PBEsol ΔSCF on r²SCAN+rVV10 geometries run on hydroxylated monoclinic HfO2(-111), with 2.3 terminal OH and 2.3 bridging OH per nm², surface Hf atom (bonded to 6 O, and to N of the adsorbate; 1.8 Å below the adsorbate-free surface's top heavy atom; one of 2 alike) beside reacted Sn(NMe2)4 (turned into C8H25N4Sn (with H from the slab, on Hf and O)), coverage 0.76 per nm² (remark: its lab check passed, but had no case like this; its calibration, in a metal, may not carry over; other products may be lower; less sure for a transition metal in a compound) finished: Hf 4f7/2 core-level binding energy (CLBE, from the surface's pre-adsorption vacuum level, aligned to one measured peak) = 21.09 eV